Calculated properties

Compound  Space group  Method  Result
YFeO4  I41/amd, tetragonal  r2SCAN+U  average Y Bader charge 2.31 e; average Fe Bader charge 1.90 e; average O Bader charge -1.05 e
Ti6AuAs2  P-62m, hexagonal  r²SCAN  nearest-neighbour Ti–Au distance 2.56 Å; nearest-neighbour Ti–As distance 2.60 Å